RPBE//r2SCAN+rVV10 predicts that the reaction H(g) → H(surface) on initially unpassivated copper (110) surface with hydrogen adsorbed to an areal density of 2.8 atoms/nm² (lateral cell area of 0.72 nm²) (remark: r2SCAN+rVV10 missed its lab check) has a coverage-averaged reaction energy, 0 → this coverage of -2.28 eV. DFT (r2SCAN) gives a rhenium atom occupying an aluminum lattice site (Re(Al)) in NiAl (nickel monoaluminide) (space group Pm-3m) (remark: it's magnetic in only some functionals) a relaxation volume in a 216-site supercell of 3.5 Å³, a separation between the defect atom and its nearest Ni neighbour of 2.50 angstrom, a Q_Bader(Re), defect atom of -0.63 e and a local magnetic moment of the Re defect atom, positive when parallel to the cell's total moment of 0.65 μB. HSE06 on r2SCAN geometries gives an O atom (neighbours Ga at 1.86 Å (which has 3 O), Zn at 1.89 Å (4 O), In at 2.12 Å (5 O); 2.38 Å from the defect) at an O vacancy holding one H (charge -1; as H on metal; the missing O was bonded to 2 In and 1 Ga; nearest metals In at 2.0 Å, In at 2.3 Å, Ga at 2.4 Å, Ga at 3.0 Å and Zn at 3.5 Å) in non-crystalline In–Ga–Zn oxide with [In]:[Ga]:[Zn] = 3:1:2 (remark: such values missed their lab check; a learned potential made the glass; metals trap two of the electrons, and in HSE06 such forms are almost never as stable as charge +1) a NQCC C_Q for ¹⁷O of 4.37 MHz and an electric-field-gradient (EFG) asymmetry η of 0.21. r2SCAN+rVV10 predicts that beryllium-doped TiO2 anatase (1 Be in place of titanium and 1 vacant oxygen site in 12 formula units) (space group Cm, lowest-energy configuration sampled, fully relaxed at zero pressure) (remark: not checked against measurements) has a shortest lattice parameter of 3.677 angstrom, an intermediate lattice parameter of 3.770 angstrom, a longest lattice parameter of 9.728 angstrom, a volume per formula unit of 33.70 Å³ and a maximum atomic displacement from ideal positions of 0.59 angstrom. HISS + transition-state theory with a kT/h prefactor gives a Si dangling bond back-bonded to three O atoms near the Si(001)/SiO2 interface, model 2 (2.6 Å into the amorphous SiO2 from interface 1, total charge 0, reaction: Si• + H2O → Si-OH + H) (remark: one path at one site in one model; not checked against measurements) a decadic logarithm of the forward rate constant in 1/s, corrected for zero-point energy, at 125 °C of 1.1, a decadic logarithm of the forward rate constant in 1/s, corrected for zero-point energy, at 400 °C of 6.2, a zero-point-corrected log10 of the reverse reaction rate in s⁻¹ at 125 °C of -8.2 and a zero-point-corrected log10 of the reverse reaction rate in s⁻¹ at 400 °C of 0.7. DFT (r2SCAN) gives Sc4Ir7Si6 (space group Im-3m) (r2SCAN structure) a ρ₀λ product (constant mean free path approximation) of 24.3 ×10⁻¹⁶ Ω m². dielectric-dependent range-separated hybrid r2SCAN gives B on Se's site in free-standing monolayer 1T-PtSe2 a highest stable charge state of 1 e and a lowest thermodynamically stable charge state of -1 e. RPBE//rev-vdW-DF2 predicts that the reaction ScCp3(g) + 3/2 [Al(N(CH3)2)3]2(g) → Al3Sc(s) + 9 CH3NCH2(g) + 15/2 C2H2(g) + 9/2 H2(g) (remark: this method missed its lab check, putting depositions too far uphill) has an electronic reaction energy ΔEr of 26.97 eV, a reaction Gibbs energy at 200 °C with all gaseous species at partial pressures of 1 bar of 10.30 eV, a reaction Gibbs energy at 300 °C with all gaseous species at partial pressures of 1 bar of 7.33 eV and a reaction Gibbs energy at 400 °C with all gaseous species at partial pressures of 1 bar of 4.34 eV.